First-principles data

DFT (PBEsol) predicts that the band of the Si-O stretch of OH bonded to Hf and Si (one mode per cell) at the reacting site before the step O-HfCl3* + H2Se → O-HfCl2(SeH)* + HCl (earlier: HfCl4 binds at O-H and loses Cl as HCl) on α-cristobalite SiO2(101) with 4.9 single silanols per nm² (1.6 nm² cell) has a mean length of the stretching bonds of 1.685 Å.
ωB97X-D3(BJ) predicts that gaseous Mg(iPr)2⁺ (doublet, cation of: diisopropylmagnesium) has a Hirshfeld charge on the Mg atom of 0.71 e, a least positive Hirshfeld charge on one isopropyl ligand of 0.01 e, a most positive Hirshfeld charge on one isopropyl ligand of 0.28 e, a Hirshfeld spin population on the Mg atom of -0.01, a lowest Hirshfeld spin population on one isopropyl ligand of 0.30 and a highest Hirshfeld spin population on one isopropyl ligand of 0.71.
PBEsol on r2SCAN geometries gives In impurity in Nb₂N (niobium subnitride) (P-31m) (chemical-potential range limited by precipitation of the pure elements or by vacancies forming spontaneously, without other compounds as competing phases) (remark: the same calculation in r2SCAN missed its lab check) an equilibrium activation energy of diffusion by Nb vacancies, from its most stable site (Nb-rich) of 6.20 eV and an equilibrium activation energy of diffusion by Nb vacancies, from its most stable site (N-rich) of 4.59 eV.
harmonic transition-state theory on optB88-vdW//rev-vdW-DF2 predicts that the reaction SiH3N(CH3)2* → SiH2N(CH3)2* + H* on Si-terminated C54-TiSi2(111) precovered with 1.7 C6H6 per nm² (1.82 nm² cell) (remark: the same calculation in rev-vdW-DF2 missed its lab check on clean surfaces' barriers; may be too fast, as any rise to the separated fragments isn't counted) has a log10 of the forward rate constant in s⁻¹ (200 °C) of 12.9, a log10 of the forward rate constant in s⁻¹ (300 °C) of 13.0 and a log10 of the forward rate constant in s⁻¹ (400 °C) of 13.0.
transition-state theory on HSE06-D3(BJ)//r2SCAN+rVV10 predicts that the etch step CH3Cl(g) → CH3 (on 1 Si) + Cl (on 1 Si) (CH3Cl breaking its C-Cl bond) on unpassivated Si(111)-2×2 with adatoms and rest atoms (simulation cell with a 1.54 nm² cross-section parallel to the surface) (remark: not checked against measurements) has a log10 of the rate of crossing the barrier in s⁻¹ (from the gas at 1 Torr, per free site, 25 °C) of 0.9, a log10 of the rate of crossing the barrier in s⁻¹ (from the gas at 1 Torr, per free site, 250 °C) of 1.3, a log10 of the rate of crossing the barrier in s⁻¹ (from the gas at 1 Torr, per free site, 600 °C) of 1.8, a log10 of the rate constant of crossing the barrier in s⁻¹ (from the adsorbed state, 25 °C) of 4.4, a log10 of the rate constant of crossing the barrier in s⁻¹ (from the adsorbed state, 250 °C) of 7.4 and a log10 of the rate constant of crossing the barrier in s⁻¹ (from the adsorbed state, 600 °C) of 9.0.
PBEsol with a finer k-mesh on r2SCAN+rVV10 geometries predicts that a shorted capacitor of wurtzite Al0.67Sc0.33N (0001) on Pt(111) and under Zr-ended ZrN(111) (8 cation planes thick, ordered alloy with zigzag chains of the rarer cation, fcc Pt and rock-salt ZrN strained to fit the film, abrupt single-domain model, at the bottom electrode) (remark: the same calculation in r2SCAN+rVV10 missed its lab check; a band edge may be pinned at the Fermi level; includes any change in the interface's bonding) has a change in the electron barrier on polarization switching (pointing away from the electrode minus toward it) of -0.54 eV.
RPBE predicts that La at the coincidence interface of Cu(111) with Ru(0001) (one solute atom per 0.72 nm², matched at 13:12 surface cells, rotated by 16.1°, Ru strained by -2.7% and -2.7%) (remark: the same calculation in r2SCAN missed its lab check; an idealized interface, with no sites tried inside the Ru; the conductor would break within itself first) has a Rice-Wang change in the work of separation per solute atom (negative if embrittling) (solute on the Cu fracture surface) of -1.29 eV.
RPBE ΔSCF on r2SCAN+rVV10 geometries gives a C atom (in C6H14N; bonded to H, N and 2 C; one of 2 alike) of the adsorbed product of the step SiH3(NiPr2) → SiH3* + NiPr2* on bare Cu(111) (coverage 1.14 per nm²) (remark: its lab check passed, but had no case like this; the product may have lower forms) a core-level C 1s binding energy (from the Fermi level, calibrated to one measured line) of 285.08 eV.
DFT (r2SCAN) gives an O atom (bonded to 2 In and 1 Ga; 2.48 Å from the defect) at interstitial H (charge -1; as a hydroxyl; nearest metals Ga at 2.4 Å, Ga at 2.5 Å, Zn at 2.5 Å, In at 2.7 Å and In at 2.7 Å) in amorphous InGaZnO_x (In/Ga/Zn molar ratio 3/2/1) (remark: such values missed their lab check; a learned potential made the glass; it may ionize in a larger cell; metals trap two of the electrons, and in HSE06 such forms are almost never as stable as charge +1) a quadrupole coupling C_Q of ¹⁷O of 4.47 MHz and a field-gradient asymmetry η of 0.60.
TASK on r2SCAN+rVV10 geometries gives a shorted capacitor of wurtzite Al0.67Sc0.33N (0001) between Ti-ended TiN(111) electrodes (8 cation planes thick, ordered alloy with zigzag chains of the rarer cation, rock-salt TiN strained to fit the film, abrupt single-domain model, with W in place of the metal of the electrode's first plane at its top interface, polarized away from the top interface) (remark: not checked against measurements; the electrode is strained by up to 5.6%; an electrode reconstructed) a shift of the top interface's electron barrier from the unmodified interface's of 0.04 eV.
PBEsol on rescaled r2SCAN geometries predicts that cleavage on the (10-11) plane of MoSi2 (P6222) (C40 structure, a cut that shares one atomic plane's atoms between the two sides, with Si outermost on both sides) (remark: not checked against measurements; may be of another magnetic state; treated as a metal, though r2SCAN gives it a small gap) has a relaxed work of separation (both faces together, in the 1×1 cell) of 4.69 J/m².
hybrid DFT (HSE06) predicts that Fe on Ga's site next to Li on Ga's site in β-Ga2O3 (C2/m) (charge +1, spin 3, on the Ga site with 4 O at a mean 1.84 Å and the Ga site with 6 O at a mean 2.00 Å, about C1 symmetry, nucleus: O with 1 Fe at 1.71 Å, 1 Li at 1.96 Å and 1 Ga at 2.04 Å, 1.71 Å from the atom with the most spin) has a net p spin on the atom (in its PAW sphere) of 0.074 electrons.
LAK on r2SCAN geometries gives an O atom (bonded to 3 Ga; 2.83 Å from the defect) (the lower in coupling of 2 such) at an O vacancy holding one H (charge -1; as H on metal; the missing O was bonded to 2 Ga and 1 Zn; nearest metals Ga at 1.6 Å, Ga at 1.6 Å, Zn at 2.3 Å, Ga at 2.9 Å and Ga at 3.1 Å) in amorphous gallium zinc oxide with an atomic Ga:Zn ratio of 5:1 (remark: such values missed their lab check; a learned potential made the glass; metals trap two of the electrons) a quadrupole coupling C_Q of ¹⁷O of 5.41 MHz.
RPBE//rev-vdW-DF2 predicts that the reaction Ni(EtCp)2* → Ni(EtCp)* + (EtCp)* on Al-terminated Ni2Al3(10-11) (remark: this method puts whole depositions too far uphill) has a reaction energy (each species adsorbed separately) of -2.78 eV.
BEEF-vdW on rev-vdW-DF2 geometries gives an ordered monolayer of the phosphonic acid C18H39O3P (R-PO(OH)2 → RPO3H* + ½ H2, R = octadecyl) on clean Rh(111) single-crystal surface (remark: this kind of calculation missed its lab check) a packing density with the lowest energy per molecule (out of 3.22, 4.02 and 4.6) of 4.60 molecules/nm².
hybrid DFT (HSE06) gives O vacancy close to the GaN(0001)/HfO₂ interface (0.8 Å deep in a-HfO₂ on Ga-face GaN (0001), interface 1, 1 Ga + 2 Hf neighbours) (remark: one site in one model; one charge is only metastable; includes a wider rearrangement of the stack; not converged with the cell's size; this method missed its lab check) a transition level above valence band of GaN (0/-1) of 4.39 eV, a transition level below conduction band of GaN (0/-1) of -1.18 eV, a transition level above valence band of amorphous HfO2 (0/-1) of 5.40 eV, a transition level below conduction band of amorphous HfO2 (0/-1) of 0.16 eV, a transition level above valence band of GaN (0/-2) of 4.31 eV and a transition level below conduction band of GaN (0/-2) of -1.10 eV.
PBEsol ΔSCF on r2SCAN+rVV10 geometries predicts that an N atom (in C2H8AlN2; bonded to 2 H and N; accepting an H bond from N) of the adsorbed product of the step N-AlEt2* + N2H4 → N-AlEt(NHNH2)* + C2H6 (earlier: AlEt3 monomer binds at N-H and loses Et as C2H6) on AlN(10-10) with one NH₂ adsorbed at each top-layer Al site and one H at each top-layer N site (1.08 nm⁻² coverage) (remark: not checked against measurements; the product may have lower forms) has a core-level N 1s binding-energy shift (relative to N bonded to 2 H and N in gaseous N2H4) of -1.97 eV.
r2SCAN with a full core hole predicts that an O atom (neighbours Ga at 1.82 Å (which has 4 O), Zn at 1.91 Å (4 O), Zn at 1.97 Å (4 O)) in amorphous gallium zinc oxide with an atomic Ga:Zn ratio of 1:2 (melt-quench model no. 6, without defects, 1 eV smearing, energy calibration from the experimental ZnO peak position) (remark: such values missed their lab check; a learned potential made the glass) has an onset of the O K-edge absorption (where the cross-section reaches 0.25 Mb) of 532.35 eV, a centroid of the O K-edge absorption (over 528 to 548 eV) of 538.55 eV, a peak energy of the O K-edge absorption (1st of 2 peaks) of 535.7 eV and a peak energy of the O K-edge absorption (2nd of 2 peaks) of 541.8 eV.
DD-PBE0 gives H_i defect in amorphous In-Sn oxide, cation ratio In:Sn = 5:1 (155-atom cell, configuration 3, Fermi energy at the conduction band edge, ½H₂ reference) (remark: a learned potential made the glass; not checked against measurements; includes a lasting rearrangement of the glass) a formation energy at the most stable site (charge -1, as a hydroxyl beside two trapped electrons) of -0.30 eV.
r2SCAN+rVV10 predicts that the reaction SiH2(g) + NH2* → NH(SiH3)* (insertion in a surface bond) at a surface In atom on H/InN(0001), with the reaction site excluded from the H coverage (0.75 ML H coverage, H on an adjacent In, 1.30 nm² surface cell) (remark: the surface rearranged as it relaxed) has a length of the new Si-N bond in the product of 1.69 Å and a length of the new Si-H bond in the product of 1.48 Å.
ωB97M-V//ωB97X-D3(BJ) predicts that the gas-phase dissociative electron attachment e⁻ + CrO2Et2 → Cr(O)Et2⁻ + O (remark: not checked against measurements; unsure, as CCSD(T) disagrees; the double hybrid and the other functionals disagree) has a thermochemical threshold energy at 0 K of 3.16 eV.
RPBE//rev-vdW-DF2 gives the reaction Al(CH3CH(CH2)CH3)2(Me-amd)* → Al(CH3CH(CH2)CH3)2* + Me-amd* on Al-terminated NiAl(100) (Me-amd: N,N'-dimethylacetamidinate) (remark: this method puts whole depositions too far uphill) a reaction energy (each species adsorbed separately) of -0.53 eV.
hybrid DFT (HSE06) predicts that a Ti vacancy in a stack of monoclinic HfO2(010) between TiN(001) electrodes with 7.5 more O per nm² (site in the electrode's interface layer (interface 1), CN(N) = 5, CN(O) = 1, 9.4×10¹³ cm⁻²) (remark: one site in one model; includes another atom's leaving its site; includes a wider rearrangement of the stack; another form of the defect shifts it differently; only its sign was checked against measurements) has a shift of the electron barrier (positive if the effective work function rises) of -0.15 eV.
RPBE predicts that diffusion of the pair of substitutional As and a vacancy on Si sites along the Σ11 (113)[1-10] symmetric tilt grain boundary in fluorite NiSi2 (remark: not checked against measurements) has a segregation energy from the same defect in bulk NiSi2 (negative if bound) of -0.94 eV.
ωB97X-D3(BJ) predicts that the transition state of the gas-phase silylation Ni(dmap)2 + SiH2Cl2 → Ni(SiHCl2)(dmap) + Hdmap (triplet path, step 2 of 2; Hdmap: 1-dimethylamino-2-propanol, dmap: 1-dimethylamino-2-propoxide) has a Ni-O distance (bond that the reaction breaks) of 2.11 Å, a Ni-O Mayer bond order (bond that the reaction breaks) of 0.72, a H-Si distance (bond that the reaction breaks) of 2.23 Å, a H-Si Mayer bond order (bond that the reaction breaks) of 0.32, a Ni-Si distance (bond that the reaction forms) of 3.13 Å and a Ni-Si Mayer bond order (bond that the reaction forms) of 0.15.
PBEsol on HSE06 geometries gives the V(O)–Y(Hf) pair in ordered Hf₀.₅Zr₀.₅O₂ (Pc) (polar orthorhombic phase, Hf and Zr in alternate (001) planes, charge 0, spin 1/2, on the O site with 2 Hf and 1 Zr at a mean 2.11 Å, about C1 symmetry, nucleus: Hf with 6 O at 2.02 to 2.22 Å, 3.6 Å from the atom with the most spin) a net spin on the atom (in its Voronoi cell) of 0.141 electrons.
hybrid DFT (HSE06) predicts that OH on Se's site in free-standing monolayer WSe2 (2H) under 2% biaxial compression (remark: such sites, shapes and spins missed their lab check) has a net spin moment (charge +1) of 0.0 μB, a net spin moment (charge 0) of 1 μB and a net spin moment (charge -1) of 0.0 μB.
rev-vdW-DF2 gives the reaction MoCp2Cl2* → Mo(cyclo[CCHCHCHCH])CpCl2* + H* on Mo(110) precovered with 14.3 Zn per nm² (1.75 nm² of surface per periodic cell) (remark: the barrier may be too high, as the path starts above the reactants' lowest state) a C-H distance in the transition state (breaking bond) of 1.50 Å, a magnitude of the transition state's imaginary frequency (rigid slab) of 723 cm-1, a net Bader charge on the adsorbate in the transition state of -0.81 e and a zero-point correction to the forward barrier of -0.21 eV.
B2GP-PLYP-D3(BJ)//ωB97X-D3(BJ) predicts that the gas-phase dissociative ionization e⁻ + Ru(NH2)(hfac)(CO)2 → Ru(NH2)(CO)2 + hfac⁺ (rearranged) + 2 e⁻ (hfac: hexafluoroacetylacetonato) (remark: not checked against measurements) has a thermochemical threshold energy at 0 K of 13.82 eV.
DFT (r2SCAN) predicts that N on O's site next to Na on Mg's site in MgO (Fm-3m) (in its lowest form at each charge) (remark: not checked against measurements) has a transition level above valence band (0/-1) of 0.95 eV, a pressure coefficient of the transition level's height above the valence band (0/-1) of 3 meV/GPa and a pressure coefficient of the transition level's depth below the conduction band (0/-1) of 58 meV/GPa.
ωB97X-D3(BJ) gives the gas-phase ligand-exchange reaction RuF₅ + SiH₂I₂ → RuF₄I + SiH₂FI a Ru-F distance (reacting bond in the first reactant) of 1.83 Å, a Ru-F Mayer bond order (reacting bond in the first reactant) of 0.89, a Hirshfeld charge on the Ru in the first reactant of 1.02 e, a Si-I distance (reacting bond in the second reactant) of 2.41 Å, a Si-I Mayer bond order (reacting bond in the second reactant) of 1.18 and a Hirshfeld charge on the Si in the second reactant of 0.24 e.
DFT (r2SCAN) predicts that interfacial Cu in coherently matched Ir(111)/Ru(0001) (solute coverage 1 atom per 0.77 nm², 1:1 coincidence cell, 0° rotation, Ru strained 0.5% and 0.5%) (remark: this method missed its lab check; an idealized interface, with no sites tried inside the Ru; the conductor would break within itself first) has a Rice-Wang change in the work of separation per solute atom (negative if embrittling) (solute on the Ru fracture surface) of 0.08 eV and a change in the work of separation per area (solute on the Ru fracture surface) of 0.02 J/m².